With HSE06 on r²SCAN geometries, we obtain for a Ga atom (bonded to 4 O; 2.78 Å from the defect) at an O vacancy holding two H (charge 0; as two H on metals; the missing O was bonded to 2 Ga and 2 Zn; nearest metals Ga at 1.8 Å, Zn at 2.1 Å, Ga at 2.7 Å, Zn at 2.7 Å and Zn at 3.6 Å) in low-density a-InGaZnO₄ model with ρ = 5.24 g·cm⁻³ (remark: such values missed their lab check; a learned potential made the glass; includes a lasting rearrangement of the glass) a ⁷¹Ga QCC (C_Q) of -18.3 MHz.

With PBE0-D3(BJ) on r²SCAN+rVV10 geometries, we obtain for the reaction Si-O + HF → Si-F + H-O of one molecule with one Si-O bond in amorphous SiO₂ structure of typical density obtained via bond-switching moves (scissile bond of 1.64 Å chosen to give a low-energy product, attacked Si center 4-fold coordinated by O, departing O 2-fold by Si with a bond angle of 143°) (remark: the glass is a bond-switching model) a computed band gap Eg at Γ of the pristine host (no molecule present) of 8.31 eV, a computed zone-centre energy gap of the cell before the neighbouring molecule reacts of 8.31 eV, a computed electronic gap of the cell at k = 0 in the transition state (TS) of 8.24 eV and a computed zone-center band gap of the reacted supercell of 8.29 eV.